DFT-r2SCAN gives MgO6Rh2Ru (R3) a compression modulus of 215 GPa.